We ran PBEsol on HfFeHg4 (F-43m) (remark: without LO-TO splitting) and found that its maximum zone-center phonon frequency (no LO-TO splitting) is 226 cm-1. We ran BEEF-vdW on In$_{6}$NP$_{4}$As (P3m1) (remark: without LO-TO splitting) and found that its maximum zone-center phonon frequency (no LO-TO splitting) is 461 cm-1. When La$_{8}$As$_{2}$Te$_{4}$SeS (C2/m) is calculated with PBEsol (remark: without LO-TO splitting), the maximum zone-center phonon frequency (no LO-TO splitting) is 238 cm-1. We ran EAM (force field) on Pd2PtFe5 (Cmmm) (remark: without LO-TO splitting) and found that its maximum zone-center phonon frequency (no LO-TO splitting) is 253 cm-1.